When NaAl7Cr7Sb8TeO48 in Cmm2, orthorhombic is calculated with r²SCAN+U (remark: the magnetic order is undecided), the net magnetic moment μ is 0.19 μ_B/atom.
When Ag2MgNb2O4F6 in P21/c is calculated with r²SCAN+rVV10, the net magnetic moment μ is 0.00 μ_B/atom.
We ran r²SCAN on L21 Co2ZrAl and found that its net magnetic moment μ is 0.00 μ_B/atom. As measured, it has a saturation moment per atom of 0.15 μB (L2_1).
We ran r²SCAN on Ni3Ga2GeSi3 in Cmce, orthorhombic and found that its net magnetic moment μ is 0.00 μ_B/atom.
When K3Mn2HfO6 in C2, monoclinic is calculated with r²SCAN+U (remark: the magnetic order is undecided), the net magnetic moment μ is 0.75 μ_B/atom.
When CuRh2O3(OH) in P21/m, monoclinic is calculated with r²SCAN+D4, the net magnetic moment μ is 0.00 μ_B/atom.
When La2Cu2Pb in Cmmm, orthorhombic is calculated with r²SCAN, the net magnetic moment μ is 0.00 μ_B/atom.
We ran r²SCAN on Ti11Ge4N18 in C2/m, monoclinic and found that its net magnetic moment μ is 0.00 μ_B/atom.
When LiReO3 in P2/c, monoclinic is calculated with r²SCAN, the net magnetic moment μ is 0.00 μ_B/atom.
When Ca3MgO4 in Pm-3m, cubic is calculated with r²SCAN, the net magnetic moment μ is 0.00 μ_B/atom.
When Ba2MoO5 in Pnma is calculated with r²SCAN+U, the net magnetic moment μ is 0.00 μ_B/atom.
When AgMnVO4 in Pnma is calculated with r²SCAN+U+rVV10, the net magnetic moment μ is 0.00 μ_B/atom.
When beta-TlB3O5 is calculated with r²SCAN, the net magnetic moment μ is 0.00 μ_B/atom.
When Li15MnO7N in Pm, monoclinic is calculated with r²SCAN, the net magnetic moment μ is 0.00 μ_B/atom.
When MgNiHg4 in Cmmm, orthorhombic is calculated with r²SCAN, the net magnetic moment μ is 0.00 μ_B/atom.
When Mg8MoSn7Sb15Te in P1, triclinic is calculated with r²SCAN+rVV10, the net magnetic moment μ is 0.00 μ_B/atom.